Calculated properties

MnSc<sub>2</sub>S<sub>4</sub> (Fd-3m), (110) surface, terminated by a half layer of S, with a half layer of Sc, a half layer of S and MnScS<sub>2</sub> beneath | r2SCAN meta-GGA | perpendicular relaxation of the outermost sulfur atoms away from the slab's central plane 0.07 Å
Zr3Te (I-4), (100) surface, ending in Zr over Te | r2SCAN meta-GGA | perpendicular relaxation of the outermost zirconium atoms away from the slab's central plane -0.36 Å
Y<sub>3</sub>Pt<sub>2</sub>Si<sub>2</sub> (Cmcm), (021) surface, terminated by a half layer of Pt, with Y beneath | r2SCAN meta-GGA | perpendicular relaxation of the outermost platinum atoms away from the slab's central plane -0.60 Å
ZnMn<sub>2</sub>F<sub>6</sub> (P4<sub>2</sub>/mnm), (110) surface, terminated by 3 F, with Zn<sub>2</sub>Mn<sub>4</sub>F<sub>6</sub> beneath | r²SCAN+U | perpendicular relaxation of the outermost fluorine atoms away from the slab's central plane -0.04 Å
ZnFe2(AsO4)2(OH)2 (P21/c), (001) surface, ending in O over half a plane of Fe2O2 and AsO | r²SCAN+U | perpendicular relaxation of the outermost oxygen atoms away from the slab's central plane -0.10 Å
hexagonal Gd<sub>2</sub>O<sub>3</sub>, (10-11) surface, terminated by a half layer of O, with Gd beneath | r2SCAN meta-GGA | perpendicular relaxation of the outermost oxygen atoms away from the slab's central plane -0.56 Å
Cs<sub>2</sub>Bi<sub>2</sub>MnS<sub>5</sub> (Pnma), (100) surface, Cs-terminated, with Cs and S beneath | r²SCAN+rVV10 | perpendicular relaxation of the outermost cesium atoms away from the slab's central plane -0.49 Å
Cd<sub>2</sub>GeAs<sub>4</sub> (Pnma), (100) surface, As-terminated, with Cd<sub>2</sub>As beneath | r2SCAN meta-GGA | perpendicular relaxation of the outermost arsenic atoms away from the slab's central plane 0.01 Å
La<sub>2</sub>NiMnO<sub>6</sub> (P2<sub>1</sub>/c), (10-1) surface, O-terminated, with O and O beneath | r²SCAN+U | perpendicular relaxation of the outermost oxygen atoms away from the slab's central plane -0.29 Å
K<sub>4</sub>Fe<sub>2</sub>O<sub>5</sub> (P2<sub>1</sub>/c), (011) surface, O-terminated, with K beneath | r²SCAN+U | perpendicular relaxation of the outermost oxygen atoms away from the slab's central plane -0.18 Å
Sr<sub>3</sub>RhTi<sub>2</sub>O<sub>9</sub> (P-3m1), (10-10) surface, terminated by a half layer of O, with SrTiO, 2 O and SrRhO beneath | r2SCAN meta-GGA | perpendicular relaxation of the outermost oxygen atoms away from the slab's central plane 0.32 Å
Ca2Pt6B (Fm-3m), (100) surface, ending in half a plane of Ca2Pt2 over Pt4B | r2SCAN meta-GGA | perpendicular relaxation of the outermost platinum atoms away from the slab's central plane -0.37 Å | perpendicular relaxation of the outermost calcium atoms away from the slab's central plane -0.06 Å
BaAl<sub>2</sub>Ge<sub>2</sub> (I4/mmm), (101) surface, Ge-terminated, with Al beneath | r2SCAN meta-GGA | perpendicular relaxation of the outermost germanium atoms away from the slab's central plane -0.03 Å
Rh2MnSb (I4/mmm), (101) surface, ending in half a plane of Sb over Rh | r2SCAN meta-GGA | perpendicular relaxation of the outermost antimony atoms away from the slab's central plane -0.04 Å
AlTi2O5 (Cmcm), (023) surface, ending in O over 2 O | r2SCAN meta-GGA | perpendicular relaxation of the outermost oxygen atoms away from the slab's central plane -0.06 Å
kyanite-type Al2GeO5 (P-1), (001) surface, ending in 2 O over Al | r2SCAN meta-GGA | perpendicular relaxation of the outermost oxygen atoms away from the slab's central plane 0.02 Å